{"formula": "bare Cu(100)", "case": "surface Cu atom (bonded to H and 8 Cu, and to Si of the adsorbate; 0.1 Å above the adsorbate-free surface's top heavy atom; Cu-Cu 2.47 to 2.68 Å, Cu-adsorbate Si 2.38 Å; one of 2 alike) beside reacted SiH4 (split into SiH2 (on Cu) and 2 × H (on Cu)), coverage 0.99 per nm²", "xc": "RPBE ΔSCF on r2SCAN+rVV10 geometries", "remark": "its lab check passed, but had no case like this; other products may be lower", "Cu 2p3/2 binding energy (referenced to the Fermi level, calibrated to one measured line) [eV]": 933.06, "copper 2p3/2 core-electron binding energy shift (ΔCEBE) from the same level in the substrate [eV]": 0.25}